Relaxed structures from a DFT study of B at the coincidence interface of Cu(111) with Ta-terminated rock-salt TaN(111)

They can include metastable forms and reference structures, such as a clean host or a free molecule. Learned potentials proposed many of the starting structures, and made any amorphous part.

A slab (BCu91N27Ta36), relaxed in r2SCAN with the first 31 atoms held:
155
Lattice="8.849 2.1896 0 -6.3207 6.5687 0 0 0 35.55" pbc="T T F"
N 3.069 7.155 13.028
N 7.215 2.768 13.059
N 2.068 4.055 13.083
N 5.17 4.877 13.058
N -0.067 6.263 13.091
N 1.239 1.227 13.166
N 4.241 1.917 13.184
N -0.879 3.367 13.219
N -2.952 5.534 13.167
Ta 1.726 5.855 14.301
Ta -3.363 7.284 14.332
Ta 0.859 2.966 14.448
Ta 3.802 3.659 14.387
Ta -1.238 5.134 14.439
Ta 4.595 6.515 14.43
Ta -0.328 8.025 14.405
Ta 2.549 8.716 14.428
Ta 6.714 4.328 14.551
Cu 2.815 2.217 16.544
Cu 1.881 4.418 16.527
Cu 0.386 6.465 16.525
Cu 2.893 6.743 16.546
Cu 5.226 2.514 16.648
Cu 4.375 4.782 16.629
Cu -4.516 6.466 16.57
Cu -1.986 6.762 16.557
Cu 0.352 1.827 16.685
Cu 7.64 2.165 16.657
Cu -0.539 4.129 16.67
Cu -2.955 4.54 16.66
Cu -2.065 2.259 17.023
Ta -1.97 2.31 6.514
Ta 0.164 0.097 6.56
Ta 3.098 0.858 6.595
Ta 5.986 1.536 6.605
Ta 0.99 3.024 6.598
Ta 3.888 3.723 6.607
Ta -4.096 4.519 6.561
Ta -1.141 5.235 6.598
Ta 1.827 5.96 6.77
N -0.33 1.807 7.837
N 5.635 3.297 7.777
N -2.409 3.968 7.843
N 0.34 4.532 7.947
N 3.697 5.446 7.869
N -4.488 6.207 7.855
N 1.385 7.846 7.857
N 2.626 2.466 7.967
N -1.63 6.893 7.968
Ta 2.209 4.316 8.974
Ta 0.203 6.408 8.978
Ta 3.052 7.14 9.143
Ta 1.235 1.205 9.243
Ta 4.443 2.147 9.247
Ta 7.238 2.852 9.246
Ta 5.262 4.908 9.247
Ta -0.884 3.351 9.286
Ta -2.945 5.56 9.253
N 3.083 0.851 10.246
N 1.027 3.056 10.32
N -1.099 5.266 10.318
N 3.733 3.795 10.463
N 1.742 5.876 10.496
N -0.267 7.945 10.477
N 4.606 6.54 10.615
N 2.517 8.71 10.624
N 6.736 4.345 10.798
Ta 5.391 3.072 11.746
Ta -4.461 6.225 11.729
Ta -0.267 1.834 11.767
Ta 2.562 2.368 11.754
Ta -2.372 4.014 11.764
Ta 0.362 4.545 11.762
Ta -1.741 6.815 11.755
Ta 3.384 5.316 11.921
Ta 1.241 7.537 11.934
Cu 1.717 5.875 18.647
Cu 1.738 1.469 18.726
Cu 4.21 1.508 18.721
Cu 0.532 3.618 18.748
Cu 3.028 3.707 18.653
Cu -0.818 5.835 18.658
Cu -3.319 5.914 18.728
Cu 4.266 5.975 18.728
Cu 0.356 8.034 18.739
Cu 2.94 8.099 18.664
Cu -0.812 1.448 18.879
Cu -2.038 3.728 18.881
Cu 5.468 3.711 18.865
Cu 0.45 5.147 20.75
Cu 0.476 0.754 20.834
Cu 2.975 0.773 20.822
Cu 4.223 2.95 20.832
Cu 1.737 2.951 20.797
Cu 2.981 5.149 20.751
Cu -4.607 5.168 20.796
Cu -2.081 5.177 20.834
Cu -0.832 7.325 20.793
Cu 1.717 7.335 20.755
Cu 6.762 2.939 20.863
Cu -0.794 2.954 20.856
Cu 5.497 5.165 20.862
Cu 1.711 4.416 22.833
Cu 0.453 6.605 22.831
Cu 2.984 6.6 22.846
Cu -2.079 2.22 22.907
Cu 0.456 2.21 22.881
Cu 2.965 2.227 22.895
Cu 5.496 2.219 22.888
Cu 8.044 2.208 22.883
Cu -3.343 4.424 22.898
Cu -0.815 4.418 22.86
Cu 4.23 4.413 22.889
Cu -4.608 6.596 22.908
Cu -2.092 6.618 22.881
Cu -0.815 1.481 24.95
Cu 0.449 3.665 24.898
Cu -0.829 5.879 24.88
Cu 1.721 5.878 24.899
Cu 4.246 5.881 24.95
Cu 0.45 8.058 24.931
Cu 1.707 1.491 24.969
Cu 4.226 1.509 24.951
Cu -2.074 3.688 24.957
Cu 2.965 3.696 24.951
Cu 5.501 3.684 24.96
Cu -3.348 5.882 24.972
Cu 2.961 8.043 24.978
Cu 0.434 5.107 26.868
Cu 0.445 0.747 27.018
Cu 2.974 0.783 27.031
Cu -0.813 2.933 27.001
Cu 6.778 2.946 27.004
Cu 1.713 2.977 27.016
Cu 4.252 2.96 27.023
Cu -4.625 5.15 27.032
Cu -2.086 5.151 27.01
Cu 2.985 5.162 27.006
Cu 5.509 5.153 27.013
Cu -0.83 7.333 26.955
Cu 1.643 7.285 27.108
B -0.089 6.165 28.508
Cu -2.098 2.213 29.048
Cu 0.474 2.273 29.047
Cu 4.221 4.425 29.048
Cu 1.604 4.622 29.02
Cu 5.563 2.181 29.057
Cu 2.978 2.282 29.053
Cu 8.101 2.312 29.098
Cu -3.353 4.419 29.064
Cu -0.866 4.369 29.086
Cu -4.565 6.647 29.07
Cu -2.047 6.62 29.094
Cu 3.031 6.668 29.121
Cu 0.749 6.912 30.044
